Computed values

DFT-r2SCAN gives an O atom (bonded to 1 In, 1 Ga and 1 Zn; 2.93 Å from the defect) at an O vacancy holding one H (charge +1; as H on metal; the missing O was bonded to 3 In; nearest metals In at 2.1 Å, In at 2.3 Å, In at 2.5 Å, Zn at 3.4 Å and In at 3.5 Å) in amorphous In-Ga-Zn oxide (In:Ga:Zn = 5:1:6) (remark: not checked against measurements; a learned potential made the glass; without the cell's charged background, about 0.2 eV higher per unit of positive charge; with the core hole its sign may differ) an O 1s binding energy shift in the initial-state approximation, relative to the O mean in the pristine film of -0.10 eV and an initial-state ΔBE(O 1s) vs. the same atom without the defect of 0.20 eV.
DFT-HSE06 predicts that Au on Si's site in alpha-quartz SiO2 [P3221] (in its lowest form at each charge) (remark: the supercell may bias an open shell's anisotropy; depends on the cell's size; it may have changed its form; not checked against measurements) has a (0/-1) charge transition level above the VBM at -2% biaxial strain in the (001) plane of 2.217 eV.
DLPNO-CCSD(T)/CBS//B3LYP-D4 plus ωB97M-V/SMD solvation gives Si-Si scission by OH⁻(aq) (Si model cluster: SiH(SiH$_3$)$_2$-SiH$_3$) (2 further explicit waters, etchant at 1 mol/L, associative path) (remark: this method missed its lab check) a Gibbs energy ΔG of the post-reactive complex relative to the reactants at infinite separation (25 °C) of -58.7 kJ mol⁻¹.
PBEsol ΔSCF on r2SCAN geometries gives Sc on Zr's site next to Ti on Zr's site in monoclinic ZrO2 [P21/c] (charge -1, atom: O with 1 Ti at 1.83 Å, 1 Sc at 2.16 Å and 1 Zr at 2.19 Å, 1.8 Å from the defect) (remark: such values missed their lab check) an O 1s BE shift referenced to the same crystallographic site in the pristine host of -0.16 eV and an O 1s binding energy minus its site-averaged value in the defect-free lattice of -0.39 eV.
r2SCAN+rVV10 predicts that a C atom (in C3H8HfN; bonded to 3 H and C) of the adsorbed product of the step O-H* + (O)2Hf(NEtMe)2* → (O)3Hf(NEtMe)* + HNEtMe (earlier: Hf(NEtMe)4 binds at O-H and loses NEtMe as HNEtMe, then the grafted group loses NEtMe as HNEtMe to another O-H) on hydroxylated monoclinic HfO2(001), with 7.6 bridging OH per nm² (coverage 0.95 per nm²) (remark: the product may have lower forms) has a length of the shortest carbon–hydrogen bond of 1.09 angstrom, a longest C-H bond distance of 1.10 angstrom, a carbon–carbon bond length of 1.52 angstrom and a z coordinate relative to the highest non-hydrogen atom of the slab without adsorbate of 2.6 angstrom.
rev-vdW-DF2 gives SiH$_2$I on Ni/Si-terminated NiSi(111) in the presence of preadsorbed PF$_3$ (2.6 × 10¹⁴ cm⁻²) (1.16 nm² cell) a shortest bond from adsorbate Si to surface Si of 2.37 angstrom, a shortest I-Si distance (adsorbate I, surface Si) of 3.06 angstrom, a length of the Si–H bond in the adsorbed state of 1.49 angstrom and a length of the Si–I bond in the adsorbed state of 2.50 angstrom.
LAK on r2SCAN geometries gives an In atom (bonded to 6 O at 2.02 to 2.39 Å) in amorphous In-Ga-O with In:Ga = 1:2 (defect-free, quenched sample 5) (remark: such values missed their lab check, which had only other elements; a learned potential made the glass; the sign means little, as η is near 1) a ¹¹⁵In quadrupole coupling C_Q (eQV_zz/h) of -312 MHz.
PBEsol ΔSCF on r2SCAN+rVV10 geometries predicts that a C atom (bonded to 2 H, N and C; C-N 1.47 Å, C-C 1.52 Å; one of 5 alike) of intact adsorbed Hf(NEt2)4 on adsorbate-free Mo(110) (coverage 0.65 per nm²) (remark: its lab check passed, but had no case like this) has a BE(C 1s) relative to the Fermi edge with single-line experimental calibration of 285.63 eV.
r2SCAN ΔSCF on r2SCAN+rVV10 geometries predicts that a C atom (in a molecule with no bond to the surface; bonded to 3 C and Pt) of intact adsorbed Pt(MeCp)Me3 on bare NiAl(110) (coverage 1.08 per nm²) (remark: not checked against measurements; a charge-transfer final state, so the main line may lie higher) has a core-level C 1s binding-energy shift (relative to C bonded to 3 C and Pt in gaseous Pt(MeCp)Me3, after adding the adsorbate-free surface's work function) of -0.70 eV and a final-state (screening) part of the C 1s shift (relative to C bonded to 3 C and Pt in gaseous Pt(MeCp)Me3, after adding the adsorbate-free surface's work function) of -1.41 eV.
r2SCAN on HSE06 geometries gives Au on Ge's site in diamond-cubic Ge [Fd-3m] (at the measured lattice, charge -2, spin 1/2, about Cs symmetry, nucleus: Ge with 4 Ge at 2.45 to 2.46 Å, 6.03 Å from the atom with the most spin, mean of 2 alike) (remark: sensitive to the k-mesh; the isotropic part lacks core polarization) an isotropic ⁷³Ge hyperfine constant of -17.0 MHz and a ⁷³Ge axial hyperfine parameter b (defined by A∥ = a + 2b) of -1.94 MHz.
DFT-r2SCAN predicts that Mo on Ga's site in GaAl3P4 [P-43m] (an ordered alloy) has a shortest Mo–P bond length, q = +1 of 2.40 angstrom, a Mo off-site displacement, q = +1 of 0.01 angstrom, a shortest Mo–P bond length, q = -1 of 2.37 angstrom and a Mo off-site displacement, q = -1 of 0.00 angstrom.
DFT-r2SCAN predicts that Al on Zn's site next to N on Se's site in zinc-blende ZnSe [F-43m] (charge 0, C3v symmetry, local vibrational mode: the 2nd highest of 4, 2-fold degenerate) has a ν$_{harm}$ of 482 cm⁻¹, a harmonic wavenumber for a supercell of 64 lattice sites with single-k-point sampling of 480 cm⁻¹ and a harmonic LVM frequency (defect nitrogen as ¹⁵N instead of ¹⁴N) of 467 cm⁻¹.
LAK on r2SCAN geometries gives a Zn atom (bonded to 4 O at 1.94 to 2.03 Å) in amorphous In-Zn oxide (In:Zn = 2:1) (defect-free, quenched sample 8) (remark: such values missed their lab check; a learned potential made the glass) a C_Q (e²qQ/h) of ⁶⁷Zn of -21.9 MHz.
HSE06 on r2SCAN geometries gives a Ga atom (bonded to 5 O; 2.84 Å from the defect) at an O vacancy holding one H (charge -1; as H on metal; the missing O was bonded to 1 In and 2 Zn; nearest metals Zn at 1.2 Å, In at 1.8 Å, Zn at 2.0 Å, Zn at 3.2 Å and Zn at 3.3 Å) in amorphous In-Ga-Zn oxide (In:Ga:Zn = 2:1:3) (remark: such values missed their lab check; a learned potential made the glass; it may ionize in a larger cell; metals trap two of the electrons, and in HSE06 such forms are almost never as stable as charge +1) a C_Q(⁷¹Ga) of 13.2 MHz.
DFT-r2SCAN predicts that Re at the Ti position in tetragonal SrTiO$_3$ [No. 140] (net spin 2 μB at charge +1 and 3 μB at charge 0) (remark: the carrier changes its orbital on the way; depends on the cell's size; may include a distortion of the host itself; such barriers missed their lab check, and real ones can be far lower) has a classical e⁻ capture barrier (CCD curve crossing, q$_{initial}$ = +1) of 0.02 eV, an activation barrier for capture of an electron at charge +1, Marcus model of 0.02 eV and a Marcus barrier height for hole trapping at the defect with charge 0 of 0.52 eV.
binary-encounter-Bethe (BEB) theory on Hartree-Fock orbitals with an ωB97M-V threshold gives gaseous Rh(acac) (name: (acetylacetonato)rhodium) (remark: not checked against measurements; a ground state's spin is unsure; spin-contaminated) a 8 eV total electron ionisation (EI) cross-section of 0.142 Å².
DFT-r2SCAN predicts that an In atom (bonded to 5 O; to 6 O without the defect; 3.37 Å from the defect) at an O vacancy with one H 3.9 Å away (charge -1; as H on metal; the missing O was bonded to 2 In and 1 Ga; the metals nearest to the vacant site are In at 1.6 Å, In at 2.0 Å, In at 2.9 Å, In at 3.5 Å and Ga at 3.5 Å) in amorphous InGaZnO4 of low density (5.24 g/cm³) (remark: not checked against measurements; a learned potential made the glass; metals trap two of the electrons, and in HSE06 such forms are almost never as stable as charge +1; without the cell's charged background, about 0.2 eV higher per unit of positive charge; with the core hole its sign may differ) has an In 1s binding energy shift in the initial-state approximation, relative to the In mean in the pristine film of -0.01 eV and an initial-state ΔBE(In 1s) vs. the same atom without the defect of -0.04 eV.
DFT-HSE06 predicts that C on O's site next to La on Al's site in α-Al2O3 [R-3c] (charge -1, spin 1/2, about C1 symmetry, nucleus: Al with 5 O at 1.89 to 2.04 Å and 1 C at 1.96 Å, 1.96 Å from the atom with the most spin) has a ²⁷Al C$_Q$ of -13.9 MHz, an EFG asymmetry parameter η of 0.07, a site spin magnetisation (Voronoi-cell integration) of 0.006 electrons, a net s-electron spin within the atom's projector augmented-wave sphere of -0.003 electrons, an atomic p spin population ρ$_p$ (PAW sphere) of -0.001 electrons and a d-projected spin magnetization within the atom's PAW sphere of 0.003 electrons.
DFT-r2SCAN predicts that a free-standing 3.11 nm thick (110) film of CuAl2 [I4/mcm] (29 atomic layers, both faces Al-terminated and cut 1.35 Å above the next Al layer, with 4.9 H atoms/nm² adsorbed in an ordered layer on the top face, 300 K, current along [001], by projection on atomic spheres) has a percentage of ballistic conductance due to states more than 75% localized within 5 Å of the surface of 0.0 %.
rev-vdW-DF2//r2SCAN+rVV10 gives the reaction Sn* + 4 F* + 3 Si(CH3)3(OCH3)(g) → Sn vacancy + SnF(OCH3)3(g) + 3 SiF(CH3)3(g) at a top Sn atom (originally bonded to 5 O and 1 F) on fluorinated (110)-oriented rutile SnO$_2$ with a surface fluorine concentration of 9.3 atoms nm⁻² (1.29 nm² cell) (remark: r2SCAN+rVV10 missed its lab check on which materials etch; sensitive to the slab's thickness; the last uptake includes an O atom's return to its site) a ΔE$_{overall}$ per atom removed of 3.91 eV.
r2SCAN+rVV10 gives the reaction InCH3(g) + H* → InH(CH3)* (insertion in a surface bond) at a surface Al atom on H/AlN(0001) (H on three top atoms in four, 1.00 nm² cell) (remark: not checked against measurements; a lower path may exist; other bonds change too) an activation energy for the back reaction of 1.69 eV.
ωB97M-V/C-PCM//B3LYP-D4 predicts that Si-Si bond cleavage in Si(OH)$_3$-SiH$_2$PH$_2$ by HF$_2$⁻ in aqueous solution (P-doped Si cluster model) (3 further explicit waters, etchant at 1 mol/L, associative path) (remark: this method missed its lab check) has a Δ‡G at 25 °C (greatest increase from the reactants or any preceding local minimum) of 51.4 kJ mol⁻¹ and a log10(k$_{Eyring}$/s⁻¹) per bond at 25 °C with 1 mol/L etchant of 3.8.
PBEsol ΔSCF on HSE06 geometries predicts that a Si atom (bonded to 4 O at 1.59 to 1.63 Å; 3.4 Å from the defect's centre; 2.5 Å into the amorphous SiO2 from the interface) at interstitial H (charge -1; 0.1 Å into the Si0.75Ge0.25 from the interface) in a stack of SiO$_2$-capped Si$_{0.75}$Ge$_{0.25}$(110) pseudomorphically strained to silicon (remark: atoms' shifts narrowly missed their lab check; one small model of the interface; the frozen core made Si's shifts 12% too large in test molecules) has a Si 2p core-level shift relative to the same atom in the defect-free structure of -0.65 eV, an initial-state Si 2p binding energy shift relative to the same atom in the defect-free structure of -0.62 eV and a Si 2p chemical shift due to final-state effects, relative to the same atom in the defect-free system of -0.03 eV.
optB88-vdW//rev-vdW-DF2 gives N$_2$O* dissociation to N$_2$* and O* on the Rh(111) surface with 1.9 preadsorbed EtCp ligands per nm² (1.57 nm² cell) (remark: not checked against measurements) a ΔE of reaction with adsorbates at infinite separation of -2.26 eV.
r2SCAN+rVV10//rev-vdW-DF2 predicts that NH3 adsorbed on Ir(111) precovered with 2.5 Me-amd per nm² (1.61 nm² cell, Me-amd: N,N'-dimethylacetamidinate) (remark: the same calculation in rev-vdW-DF2 missed its lab check on clean surfaces; the clean surface's cell may differ in width) has a coverage-induced change in adsorption energy from the clean surface (positive if weaker) of 0.52 eV.
r2SCAN on r2SCAN+rVV10 geometries gives a C atom (bonded to 3 H and C; 2.0 Å above the adsorbate-free surface's top heavy atom; one of 7 alike) of intact adsorbed Ti(OiPr)4 on clean β-Si$_3$N$_4$(0001) slab (coverage 0.67 per nm²) (remark: the surface is metastable, as it has a lower form) a C Bader charge (ground state) of -0.03 e, a final-state Bader charge of C, including the core-hole charge of -1.14 e, an adsorbate's uptake of Bader electrons in response to core ionisation (overstates the charge transfer) of 0.13 and a spread of initial-state C 1s binding-energy shifts over like sites (maximum minus minimum) of 0.48 eV.
optB88-vdW//rev-vdW-DF2 gives the reaction Ru(Me-amd)2(CO)2* → Ru(Me-amd)(CO)2* + Me-amd* on Ru(0001) precovered with 5.0 O per nm² (1.59 nm² cell, Me-amd: N,N'-dimethylacetamidinate) (remark: the same calculation in rev-vdW-DF2 missed its lab check on clean surfaces' barriers; the clean surface was searched harder than the layer) a ΔE$_{TS}$ relative to the clean surface (gas-phase reference for both) of 1.11 eV.
RPBE on rescaled rev-vdW-DF2 geometries predicts that outward O diffusion at IrAl(110) (Al/Ir termination) (the most weakly bound atom of an adsorbed layer of 5.9 O atoms/nm² (3 per cell), with the others left on the surface, from its most stable site 2.15 to 4.3 Å deep to that up to 2.15 Å deep) (remark: not checked against measurements; a whole plane shifted sideways, so it may depend on the slab's size; the saddle leads to a state with another adatom moved) has an energy barrier for the entire pathway, neglecting zero-point vibrational energy of 0.62 eV.
DFT-r2SCAN gives a Ga atom (bonded to 5 O; 3.55 Å from the defect) at an O vacancy (charge 0; the missing O was bonded to 2 In, 1 Ga and 1 Zn; nearest metals In at 1.9 Å, Ga at 2.2 Å, Zn at 2.4 Å, In at 2.8 Å and Ga at 3.5 Å) in amorphous In-Ga-Zn oxide (In:Ga:Zn = 2:3:1) (remark: not checked against measurements; a learned potential made the glass; with the core hole its sign may differ) a Ga 1s binding energy shift in the initial-state approximation, relative to the Ga mean in the pristine film of -0.45 eV and an initial-state ΔBE(Ga 1s) vs. the same atom without the defect of 0.17 eV.
HSE06 on r2SCAN geometries predicts that an O atom (neighbours Ga at 1.86 Å (which has 3 O), Ga at 1.88 Å (4 O), Zn at 1.96 Å (4 O); 2.74 Å from the defect) at an O vacancy with one H 3.6 Å away (charge 0; as H on metal; the missing O was bonded to 1 Ga and 3 Zn; the metals nearest to the vacant site are Zn at 1.4 Å, Ga at 1.8 Å, Ga at 3.2 Å, Zn at 3.4 Å and Ga at 3.6 Å) in amorphous 1:3:2 indium-gallium-zinc oxide (remark: not checked against measurements; a learned potential made the glass; this form is never the stable one in HSE06) has a one-third of the trace of the ¹⁷O hyperfine tensor of -54.1 MHz, a ¹⁷O hyperfine tensor eigenvalue closest to zero of -43.6 MHz, a principal ¹⁷O HFCC (middle in magnitude) of -44.0 MHz and a ¹⁷O HFC tensor principal value of greatest magnitude of -74.6 MHz.
LAK on r2SCAN geometries gives an O atom (bonded to 2 In and 2 Zn; 3.64 Å from the defect) at an O vacancy holding two H (charge 0; as two H on metals; the missing O was bonded to 2 In, 1 Ga and 1 Zn; nearest metals In at 2.0 Å, In at 2.2 Å, Ga at 2.3 Å, Zn at 2.8 Å and Ga at 3.3 Å) in amorphous 3:1:2 indium-gallium-zinc oxide (remark: such values missed their lab check; a learned potential made the glass; includes a lasting rearrangement of the glass) a ¹⁷O NMR quadrupolar coupling parameter C_Q of 1.43 MHz.
RPBE//rev-vdW-DF2 predicts that the reaction NH* → H* + N* on Al/Co-terminated CoAl(110) precovered with 6.6 AlCl per nm² (0.91 nm² cell) (remark: the barrier may be too high, as the path starts above the reactants' lowest state; the layer rearranges into a higher form than its reference, and a lower one may exist) has a forward barrier E$_a$,fwd, referenced to the adsorbed reactant of 1.72 eV, an E$_a$ of the reverse step, with the products adsorbed apart as the reference of 1.52 eV and a ΔE$_{TS}$ relative to the clean surface (gas-phase reference for both) of 0.68 eV.